Calculated properties

With DFT-r2SCAN, we obtain for a vacancy on the O sublattice (V_{O}) in bixbyite diindium trioxide (total magnetization (μB): 0 for q = +2, 1 for q = +1) (remark: one charge would lose its carrier to a band; from an extrapolated curve; such barriers missed their lab check, and real ones can be far lower) a classical electron capture barrier at charge +2 from the configuration coordinate diagram of 0.09 eV and an activation barrier for capture of an electron at charge +2, Marcus model of 0.10 eV. Calculations on Al(C2H5)2Cl* dissociation to Al(C2H5)Cl* + C2H5* on Al3Ta(110)-Al with harmonic transition-state theory on optB88-vdW//rev-vdW-DF2 (remark: the same calculation in rev-vdW-DF2 missed its lab check on barriers; no saddle was found on the path) yield a 200 °C forward rate constant, log10(k/s⁻¹) of 11.8, a 300 °C forward rate constant, log10(k/s⁻¹) of 12.3, a 400 °C forward rate constant, log10(k/s⁻¹) of 12.6, a log10 of the reverse rate constant in s⁻¹ at 300 °C, per site at unit coverages of 13.1 and a log10 of the reactive sticking probability at 300 °C of 0.0. Calculations on CH3C(CH3)O on W(110) with rev-vdW-DF2 yield a ΔE_ZPE upon adsorption of 0 eV, a net Bader charge of the adsorbate of -0.95 e, a ΔWF on adsorption, 1.14 nm² per adsorbate of -0.57 eV and a highest harmonic wavenumber of the adsorbate of 3024 cm⁻¹. With transition-state theory on optB88-vdW//r2SCAN+rVV10, we obtain for the reaction O-H* + Ru(EtCp)(dmpd) → O-Ru(EtCp)* + Hdmpd (Ru(EtCp)(dmpd) = (2,4-dimethylpentadienyl)(ethylcyclopentadienyl)ruthenium) at a full inhibitor layer of trimethoxy(propyl)silane (bound by Si(nPr)(OMe)3 + H* → SiC5H13O2* + CH4O; 2.8 per nm²) on amorphous SiO2 film surface with an areal OH density of 4.1/nm² (at a gas pressure of 10 Pa, in a 1.45 nm² simulation cell) (remark: not checked against measurements; from a constrained structure, not a true saddle; one patch of a glass that a learned potential made; the slab has a lower form; with estimated vibrations) an Arrhenius activation energy of the reaction from the adsorbed state at 250 °C of 3.93 eV, a common logarithm of the forward reaction rate coefficient (per second, from the adsorbed state) at 250 °C of -24.5 and a log10 of the fraction of impinging molecules that react at 250 °C of -36.1. With harmonic transition-state theory on RPBE//rev-vdW-DF2, we obtain for the reaction AlCpI2* → AlI2* + (Cp)* on Al/Rh-terminated RhAl(110) (remark: a pose with a barely broken bond is lower; close to its periodic image, so may depend on the cell's size; the barrier may be far too high, as the path may not begin at the reactant's lowest pose; only an estimate, as no saddle converged) a log10 of the reverse rate constant in s⁻¹ at 300 °C, per site at unit coverages of 0.4. Calculations on the aqueous ligand substitution [ZrF3(OH)(H2O)4] + HF → [ZrF4(H2O)4] + H2O with ωB97M-V/SMD//B3LYP-D4 with 12 explicit outer waters plus a DLPNO-CCSD(T) correction found without them (remark: not checked against measurements, and ωB97M-V/SMD's mean absolute error on binding constants is 1.8 log units) yield a log K at 25 °C of 8.6. With HSE06//r2SCAN+rVV10, we obtain for the reaction O(surface) + Cl2(g) → 2 Cl(surface) + 1/2 O2(g) on initially bare rutile TiO2(110), after replacing 3.5 O per nm² by 2 Cl each (1.15 nm² cell) (remark: not checked against measurements; sensitive to the slab's thickness) an average ΔE of reaction over the coverage range from zero to the present coverage of 0.09 eV. With optB88-vdW//rev-vdW-DF2, we obtain for adsorbed cyclo[CH(SiH3)CHCHCHCH] on the Ru/Si-terminated CsCl-type RuSi(110) surface (remark: the same calculation in rev-vdW-DF2 missed its lab check on binding energies) a Gibbs free energy change on adsorption (harmonic) at 200 °C and 10 Pa of -0.66 eV, a Gibbs free energy change on adsorption (harmonic) at 300 °C and 10 Pa of -0.35 eV and a Gibbs free energy change on adsorption (harmonic) at 400 °C and 10 Pa of -0.04 eV.